Calculations on the reaction O-[C3H9Si]* + MoO2Cl2 → O-MoOCl2(O[C3H9Si])* at a full inhibitor layer of (dimethylamino)trimethylsilane (bound by SiMe3(NMe2) + H* → SiC3H9* + C2H7N; 0.7 per nm²) on amorphous SiO2 with a methylated surface, used as a model of SiOCH, having 2.8 Si-CH3 and 1.4 OH per square nanometer (at a gas pressure of 10 Pa, in a 1.45 nm² simulation cell) with transition-state theory on rev-vdW-DF2//r2SCAN+rVV10 (remark: not checked against measurements; one patch of a glass that a learned potential made; the product can fall back, so it assumes a further step that takes 1 s; the slab may have a lower form; with estimated vibrations) yield a common logarithm of the net per-site reaction rate in s⁻¹ at 250 °C, competition from other reactions ignored of -13.0, a common logarithm of the net per-site reaction rate in s⁻¹ at 400 °C, competition from other reactions ignored of -11.6 and a common logarithm of the net per-site reaction rate in s⁻¹ at 550 °C, competition from other reactions ignored of -12.2.